DFT results

Q: What does DFT (r2SCAN) give for the 15 O atoms (those within 4 Å of the defect) at an O vacancy holding one H (charge +1; as H on metal; the missing O was bonded to 3 In; nearest metals In at 2.0 Å, In at 2.1 Å, In at 2.3 Å, Zn at 3.1 Å and In at 3.1 Å) in amorphous InGaZnO4 (remark: not checked against measurements; a learned potential made the glass; without the cell's charged background, about 0.2 eV higher per unit of positive charge)?
A: The mean initial-state chemical shift in O 1s binding energy with respect to the same sites in the defect-free host is -0.05 eV.